First-principles data

According to PBEsol ΔSCF on r2SCAN+rVV10 geometries, an O atom (in C4H10AlO; bonded to C and Al) of reacted AlMe2(OiPr) (split into C4H10AlFO (with F from the slab, on F) and CH3 (on Si)) on β-Si3N4(0001) with 6.0 F and 6.0 NH per nm² (θ = 0.67 nm⁻²) (remark: not checked against measurements; other products may be lower) has an O 1s XPS chemical shift vs. the O atom bonded to C and Al in gas-phase dimethylaluminium isopropoxide (DMAI) of -0.78 eV.
According to r2SCAN+rVV10, Sn(NMe2)4 adsorbed on Ir(111), with a quarter layer of O in fcc hollows (2×2) (0.98 intact molecules per nm²) (remark: partly dissociated, with a bond stretched by over 18%) has a shortest Sn(adsorbate)-Ir(surface) bond length of 2.67 Å, a shortest Sn(adsorbate)-O(surface) bond length of 2.40 Å, a shortest N(adsorbate)-Ir(surface) bond length of 2.15 Å, a largest Sn-N bond length change, adsorbed minus free molecule of 0.433 Å, a largest C-N bond length change, adsorbed minus free molecule of 0.023 Å and a largest C-H bond length change, adsorbed minus free molecule of -0.017 Å.
According to RPBE, 4-atom silver cluster on the (111) surface of platinum (minimum-energy configuration found, non-reacted with the surface) (remark: the same calculation in r2SCAN+rVV10 missed its lab check) has an island binding energy per atom with respect to well-separated adatoms (> 0 if bound) of 0.02 eV, a dissociation energy for loss of one atom as an isolated adatom of 0.03 eV, an E$_{form}$ per atom (vs. bulk metal) of -0.11 eV, a per-atom atomisation energy of the adsorbed cluster into gas-phase atoms, leaving the clean slab of 2.13 eV and a fragmentation energy into adsorbed clusters of 2 and 2 atoms of 0.12 eV.
According to transition-state theory on rev-vdW-DF2//r2SCAN+rVV10, the reaction BuSH → SBu* + H* (by S-H scission, on the surface's metal atoms; BuSH = butanethiol) on Cu(100), with half a layer of Cl in fourfold hollows (c(2×2)) (cell footprint 1.01 nm², gas pressure set to 10 Pa) (remark: this method missed its lab check on sticking probabilities; assumes that the H is carried off; other bonds change too; with estimated vibrations) has a log10 of the net rate per site in s⁻¹ at 150 °C, for this reaction in the absence of competing ones of -15.3, a log10 of the net rate per site in s⁻¹ at 250 °C, for this reaction in the absence of competing ones of -12.6, a log10 of the net rate per site in s⁻¹ at 350 °C, for this reaction in the absence of competing ones of -10.8 and a log10 of the net rate per site in s⁻¹ at 450 °C, for this reaction in the absence of competing ones of -9.5.
At the r2SCAN on HSE06 geometries level, the N$_{C}$–V$_{Si}$ center in zinc-blende SiC (3C polytype, charge 0, spin 3/2, about C3v symmetry, nucleus: Si with 4 C at 1.88 to 1.89 Å, 4.6 Å from the atom with the most spin, mean of 3 alike) (remark: a state with opposed spins is lower; not HSE06's ground state) shows a Voronoi spin population of the atom of 0.007 electrons.
According to r²SCAN, Ge (Fd-3m) doped with 0.781 at.% substitutional As (3.4×10²⁰ cm⁻³) (periodic neutral impurities, r2SCAN lattice of the undoped host, spin-orbit coupling neglected, conduction band minimum taken at the L point) (remark: not checked against measurements) has a doping-induced shift of the lowest level of the split conduction band edge of -0.255 eV, a spectral weight of the lowest sublevel of the split CBM of 11 %, a shift with doping of the next-to-lowest level of the split conduction band minimum (CBM) of -0.026 eV and an unfolding weight of the second CBM sublevel in order of increasing energy of 85 %.
According to r2SCAN with semicore states, an O atom (bonded to 2 In, 1 Ga and 1 Zn at 2.08 to 2.12 Å) in low-density amorphous structure of InGaZnO$_{4}$ at 4.75 grams per cubic centimetre (no defects, quench #6) (remark: such values missed their lab check; a learned potential made the glass) has an electric quadrupole coupling constant C_Q of the O-17 nucleus of 2.87 MHz.
According to transition-state theory on optB88-vdW//r2SCAN+rVV10, the reaction Mo(CO)6 → Mo(CO)5* + CO on Si0.5Ge0.5(100)-(2×1), with one H on each dimer atom (1.22 nm² cell, gas at 10 Pa) (remark: not checked against measurements; one random arrangement of the alloy) has an Arrhenius activation energy for product desorption into the gas phase at 250 °C of 0.16 eV and a log10 of the first-order rate constant for desorption of the gaseous product in s⁻¹ at 250 °C of 12.3.
According to r2SCAN on PBEsol geometries, randomly located hydrogen interstitial defects (H_i) in Ta (Im$\bar{3}$m) (defect-to-lattice-site ratio 3.0:100) has an electronic density of states at the Fermi energy, N(E$_{F}$) of 1.2 states/(eV atom).
According to r2SCAN-D4//ωB97X-D3(BJ), the gas-phase dissociative ionization e⁻ + AlF3(PMe3) → AlF2(PMe3)⁺ + F + 2 e⁻ (remark: not checked against measurements) has a thermochemical onset at 0 K of 12.63 eV.
According to a collision-limit estimate on ωB97M-V//PBE0-D3(BJ), the gas-phase reaction Sr(OEt)2 → Sr(OEt) + OEt (remark: not checked against measurements) has an upper-bound log10 k(p→∞) at 200 °C, with k in s⁻¹ of -23.9, an upper-bound log10 k(p→∞) at 300 °C, with k in s⁻¹ of -16.5 and an upper-bound log10 k(p→∞) at 400 °C, with k in s⁻¹ of -11.3.
At the RPBE ΔSCF on r2SCAN+rVV10 geometries level, a C atom (in C9H9O3Ru; bonded to 3 C and Ru, and to Ru of the surface) of the adsorbed product of the step Ru(dmbd)(CO)3 → C9H9O3Ru* + H* (Ru(dmbd)(CO)3 dissociates at a C-H bond of one of the diene's methyls; dmbd = 2,3-dimethylbutadiene) on bare Ru(0001) (coverage 0.99 per nm²) (remark: not checked against measurements; the product may have lower forms) shows a core-level C 1s binding-energy shift (relative to C bonded to 3 C and Ru in gaseous Ru(dmbd)(CO)3, after adding the adsorbate-free surface's work function) of -1.01 eV.
At the ωB97M-V//ωB97X-D3(BJ) level, the gas-phase dissociative electron attachment e⁻ + SnMe2(NMe2) → SnMe2 + NMe2⁻ (remark: not checked against measurements) shows a thermochemical onset at 0 K of 1.07 eV.
At the rev-vdW-DF2 level, one Nb atom on free-standing monolayer 1H-NbS2 with two S vacancies, one in each face and as close as they can be (where it lands) (remark: the same calculation in r2SCAN+rVV10 missed its lab check) shows a magnitude of z relative to the sheet midplane of 1.67 Å.
According to r2SCAN with semicore states, an O atom (bonded to 4 In at 2.11 to 2.32 Å) in indium zinc oxide (amorphous, 1 In per 2 Zn) (no defects, quench #1) (remark: such values missed their lab check; a learned potential made the glass) has an electric quadrupole coupling constant C_Q of the O-17 nucleus of -2.00 MHz.
At the PBEsol on r2SCAN geometries level, vacancy-mediated copper diffusion in titanium aluminum nitride (TiAlN$_{2}$) (I4$_{1}$/amd) (ordered compound, not a random alloy, X_N–V_N pair (X = migrating atom)) (remark: the same calculation in r2SCAN missed its lab check; diffusion in real samples may be far faster) shows a Q with thermal equilibrium vacancies (relative to N$_{2}$) of 6.44 eV.
According to r²SCAN, F_O in amorphous In-Ga-Zn-O (In:Ga:Zn = 1:1:2) (O position, pre-defect bond distances (Å): 1.98 (Zn), 2.11 (In), 2.13 (Zn), 2.21 (In)) (remark: a learned potential made the glass; not checked against measurements; one site in one model; in a larger cell the conduction band may take its electrons) has a transition level ε(1+/1-) measured down from the CBM of -1.18 eV.
At the HSE level, the Ir$_{Hf}$ defect in monoclinic HfO$_{2}$ (total spin moment of 1 μB in the -4 charge state and 0 μB in the -5 charge state, with a metastable structure in the -4 charge state) (remark: it has rearranged away from the named sites; one charge is never the lowest (negative U); such energies were too low in their lab check) shows a vertical photoluminescence energy for electron capture at charge -4 of 0.13 eV and a vertical defect-to-conduction-band transition energy, initial charge -5 of 2.35 eV.
According to ωB97X-D3(BJ), gaseous VI3⁺ (doublet, cation of: vanadium triiodide) has a distance from the vanadium centre to a ligand iodine atom of 2.385 Å, a smallest ∠(I–V–I) of 118 deg and a maximum I–V–I valence angle of 119 deg.
According to r²SCAN, an In atom (bonded to 5 O; 2.54 Å from the defect) at an O vacancy (charge +2; the missing O was bonded to 3 In and 1 Ga; nearest metals Ga at 2.1 Å, In at 2.5 Å, In at 2.5 Å, In at 2.7 Å and In at 3.3 Å) in In-Ga-Zn oxide (amorphous, 3:1:1 metal atomic ratio) (remark: not checked against measurements; a learned potential made the glass; without the cell's charged background, about 0.2 eV higher per unit of positive charge; with the core hole its sign may differ) has an In 1s XPS binding energy shift (initial-state approximation) referenced to the mean of all In sites in the defect-free film of 0.21 eV and an initial-state ΔBE(In 1s) vs. the same atom without the defect of -0.04 eV.
According to optB88-vdW//rev-vdW-DF2, the elementary step *HI → *H + *I on the Al-terminated (110) surface of Al$_{3}$Ti (remark: not checked against measurements) has a ΔE$_{rxn}$ (species adsorbed separately) of -1.44 eV.
According to HSE06-D3(BJ)//r2SCAN+rVV10, the reaction O-AlEt2* + H2O → O-AlEt(OH)* + C2H6 (co-reactant's ligand exchange; following O-H* + AlEt3 → O-AlEt2* + C2H6; the grafted Al is bonded to one O and one OH of the surface) on α-Al$_{2}$O$_{3}$(0001), hydroxylated, 15.3 bridging OH groups/nm² (lateral cell area of 1.37 nm²) (remark: not checked against measurements) has an E$_{ads}$ before reaction (negative = bound) of -0.66 eV, an E(separated products) − E(separated reactants) of -1.67 eV, a reaction energy from separated reactants to adsorbed products, before desorption of -1.99 eV and a desorption energy of the gaseous product of 0.32 eV.
According to transition-state theory on ωB97M-V//r2SCAN+rVV10, the reaction O-H* + Ti(NMe2)4 → O-Ti(NMe2)3* + HNMe2 (Ti(NMe2)4 = tetrakis(dimethylamido)titanium) on amorphous TiO$_{2}$ with 4.1 OH/nm² (cell footprint 1.46 nm², gas pressure set to 10 Pa) (remark: not checked against measurements; an upper limit; one patch of a glass that a learned potential made) has a log10 of the first-order rate constant for desorption of the gaseous product in s⁻¹ at 250 °C of 12.9.
According to scalar-relativistic LDA, an isolated pair of neutral In and I atoms (lowest electronic state found, relative to the separate atoms) (remark: not checked against measurements) has an energy relative to the separated atoms at R = 0.8 Å of 732.4 eV, an energy relative to the separated atoms at R = 0.9 Å of 466.4 eV, an energy relative to the separated atoms at R = 1 Å of 294.9 eV, an energy relative to the separated atoms at R = 1.1 Å of 187.7 eV, an energy relative to the separated atoms at R = 1.2 Å of 121.1 eV and an energy relative to the separated atoms at R = 1.3 Å of 79.14 eV.
At the RPBE level, the Co$_{Al}$ defect in Rh-Al compound RhAl (Pm$\bar{3}$m) (remark: not checked against measurements) shows a defect formation energy relative to the lowest-energy Co site at the Rh-rich limit where a native defect becomes spontaneous of 0.00 eV, a defect formation energy relative to the lowest-energy Co site at the Al-rich limit where a native defect becomes spontaneous of 2.40 eV and a ΔE$_{f}$ relative to the most stable Co site (midpoint chemical potentials) of 0.89 eV.
According to r2SCAN+rVV10, the reaction Ta-N + HF → Ta-F + H-N of one molecule with one Ta-N bond in non-crystalline Ta$_{3}$N$_{5}$ (single typical site: bond length 2.07 Å, Ta under attack with 5 N neighbors, departing N with 3 Ta neighbors and angles to the bond of 103° and 121°) (remark: this method missed its lab check on reaction energies; a learned potential made the glass; other bonds change too; the search is unsure in glasses with a metal; the molecule splits at another bond first; the attacked bond doesn't fully break) has a ΔG$_{r}$ (T = 25 °C, p$_{i}$ = 1 bar for every gas) of -0.20 eV, a ΔG$_{r}$ (T = 400 °C, p$_{i}$ = 1 bar for every gas) of 0.39 eV and a ΔG$_{r}$ (T = 900 °C, p$_{i}$ = 1 bar for every gas) of 1.15 eV.
At the PBE0-D3(BJ)//ωB97X-D3(BJ) level, the gas-phase ion-pair formation e⁻ + Ir(C5Me5)(cod) → Ir(cod)⁺ + C5Me5⁻ + e⁻ (cod: 1,5-cyclooctadiene) (remark: not checked against measurements) shows a thermochemical onset at 0 K of 9.58 eV.
According to transition-state theory with Eckart tunneling on PBE0-D3(BJ)//ωB97X-D3(BJ), the gas-phase reaction Si(OCH3)3(CH2CH2CH3) + Si(OH)3(Si(OH)3) → Si(OCH3)2(Si(OH)3)(CH2CH2CH3) + Si(OH)3(OCH3) (second reactant: a molecular model of an oxygen vacancy, which is an Si-Si bond; surface modeled: silica) (remark: not checked against measurements) has a log10 k$_{HPL}$ at 100 °C (k in cm³/molecule/s) of -36.3, a log10 k$_{HPL}$ at 200 °C (k in cm³/molecule/s) of -32.5, a log10 k$_{HPL}$ at 300 °C (k in cm³/molecule/s) of -30.1 and a log10 k$_{HPL}$ at 400 °C (k in cm³/molecule/s) of -28.3.
At the r²SCAN level, the Pt$_{i}$ defect in α-quartz SiO$_{2}$ (total spin moment of 1 μB in the -1 charge state and 0 μB in the -2 charge state, with a metastable structure in the -1 charge state) (remark: one charge is never the lowest (negative U); such energies were too low in their lab check) shows a vertical photoluminescence energy for electron capture at charge -1 of 2.01 eV, a vertical defect-to-conduction-band transition energy, initial charge -2 of 3.95 eV, a vertical emission energy for radiative hole capture at charge state -2 of 2.65 eV and an E$_{opt}$ (vertical), hole photoionization to the valence band from charge -1 of 4.60 eV.
At the RPBE//r2SCAN+rVV10 level, the reaction EtSH → SEt* + H* (by S-H scission, on the surface's metal atoms; EtSH = ethanethiol) on bare TiN(100) (1.16 nm² cell) (remark: not checked against measurements) shows a reaction energy with the products still adsorbed, referenced to the separated reactants of -0.14 eV.
At the rev-vdW-DF2 level, the reaction MoO(OH)Cl2* → MoO(OH)Cl* + Cl* on Mo/N-terminated β-Mo2N(001) (remark: this method puts whole depositions too far uphill) shows a ΔE$_{rxn}$ (species adsorbed separately) of 0.18 eV.
At the r2SCAN+rVV10 level, a gain peak (mostly the O-H stretch of OH bonded to Hf and Zr) in the infrared difference spectrum (after less before, reacting groups only, field normal to the surface, 20 cm-1 line width) of the step O-H* + HfCl4 → O-HfCl3* + HCl on hydroxylated monoclinic ZrO$_{2}$($\bar{1}$11) (bridging OH density 4.5 nm⁻²) (A$_{cell}$ = 1.3 nm²) (remark: such values missed their lab check in r2SCAN+rVV10; the product may have lower forms) shows a harmonic vibrational wavenumber ν̃ of 3802 cm⁻¹.